Calculations on Ti2CrIr in P4/mmm with DFT (r2SCAN) yield a net spin moment of 0.21 μB/atom.
With DFT (r2SCAN), we obtain for Ti2Nb3Cu2 in C2/m a net spin moment of 0.25 μB/atom.
With DFT (r2SCAN), we obtain for monoclinic Cd2F8Ru in C2/m a net spin moment of 0.00 μB/atom.
Calculations on orthorhombic InNb10Sn3Ti2 in Pmmm with DFT (r2SCAN) yield a net spin moment of 0.00 μB/atom.
With r2SCAN+rVV10, we obtain for Cs2KCu2Cl6 in C2/m a net spin moment of 0.09 μB/atom.
Calculations on tetragonal FeMoNi2 in I-4m2 with DFT (r2SCAN) yield a net spin moment of 0.26 μB/atom.
With DFT (r2SCAN), we obtain for triclinic CeCuF8K2 in P-1 a net spin moment of 0.08 μB/atom.
With r2SCAN+rVV10, we obtain for monoclinic Cl7Cs4Pu in C2/m a net spin moment of 0.42 μB/atom.
Calculations on monoclinic CuLi4O6Ta in C2 with DFT (r2SCAN) yield a net spin moment of 0.00 μB/atom.
With r2SCAN+rVV10, we obtain for tetragonal GaNiTe2 in I-42d a net spin moment of 0.12 μB/atom.
Calculations on monoclinic As2Ba2CuO8 in C2/m with DFT (r2SCAN) yield a net spin moment of 0.00 μB/atom.
Calculations on B2 CdLa with DFT (r2SCAN) yield a net spin moment of 0.23 μB/atom.
With DFT (r2SCAN), we obtain for triclinic F6IrSr in P-1 a net spin moment of 0.12 μB/atom.
With DFT (r2SCAN), we obtain for rhombohedral Ba4O12Pd3Y in R-3m a net spin moment of 0.05 μB/atom.
Calculations on FeRh2IrO8 in Cmmm with r2SCAN+U yield a net spin moment of 0.00 μB/atom.
Calculations on VPt12In3 in P4/mmm with DFT (r2SCAN) yield a net spin moment of 0.05 μB/atom.
Calculations on rhombohedral Li4Np3S8Sc in R-3m with DFT (r2SCAN) yield a net spin moment of 0.75 μB/atom.
Calculations on triclinic ordered Cs0.5Na0.5FeBr4 in P-1 with r2SCAN+U+rVV10 yield a net spin moment of 0.00 μB/atom.
Calculations on tetragonal Mg2SnZr in P4/mmm with DFT (r2SCAN) yield a net spin moment of 0.00 μB/atom.
Calculations on hexagonal Pd6VW in P-6m2 with DFT (r2SCAN) yield a net spin moment of 0.18 μB/atom.
Calculations on FeCo3Si4 in R3 with DFT (r2SCAN) yield a net spin moment of 0.00 μB/atom.
With r2SCAN+U, we obtain for trigonal BaMo2O8V in P-3m1 a net spin moment of 0.25 μB/atom.
Calculations on rhombohedral Ac3O8PuRb4 in R-3m with DFT (r2SCAN) yield a net spin moment of 0.31 μB/atom.
With DFT (r2SCAN), we obtain for Ba2SrAlGe2 in Ibam a net spin moment of 0.16 μB/atom.